Simulation summary

With optB86b-vdW on r²SCAN geometries, we obtain for Pd migration by the vacancy mechanism in ScAl (Pm-3m) (on Al's site, paired with a vacancy of Al) (remark: not checked against measurements; the whole cell distorts, so it may depend on the cell's size; an upper bound; activation energies built on it missed their lab check) a migration barrier in all three dimensions of 2.54 eV and an energy of the highest solute–vacancy exchange transition state above the lowest-energy solute–vacancy pair of 2.28 eV. Calculations on an O atom (bonded to 3 In and 1 Ga; 2.95 Å from the defect) at interstitial H (charge +1; as a hydroxyl; nearest metals Ga at 2.2 Å, In at 2.6 Å, In at 2.6 Å, In at 2.7 Å and In at 2.7 Å) in amorphous oxide of In and Ga in the atomic ratio 3:1 with HSE06 on r²SCAN geometries (remark: such values missed their lab check; a learned potential made the glass) yield a ¹⁷O quadrupole coupling C_Q (eQV_zz/h) of 3.34 MHz.